Simulation summary

r²SCAN predicts that an O vacancy with 2 N in place of 2 O beside it near the interface of orthorhombic Hf0.5Zr0.5O2(100) on amorphous SiO2 (offset 0.7 Å from interface no. 1 toward the interior of the orthorhombic Hf0.5Zr0.5O2) (remark: one site in one model; shallow levels aren't counted; involves a charge at which two N have bonded as N2 or its anion; the defect moves or rebonds away from this site; includes a wider rearrangement of the stack; its depth differs with its charge) has a stable charge with the Fermi level at the VBM of orthorhombic Hf0.5Zr0.5O2 of 6 e and a stable charge with the Fermi level at the CBM of orthorhombic Hf0.5Zr0.5O2 of 0.00 e.